Task: estimate the r2SCAN meta-GGA result for TiRu4Sn3 (I4/mmm).
Answer: reflectance (450 nm) 52 %, reflectance (550 nm) 52 %, reflectance (633 nm) 50 % and reflectance (650 nm) 49 %

Task: estimate the r2SCAN meta-GGA result for CaIr4Ge6 (I-42m).
Answer: reflectance (450 nm) 49 %, reflectance (550 nm) 45 %, reflectance (633 nm) 41 % and reflectance (650 nm) 40 %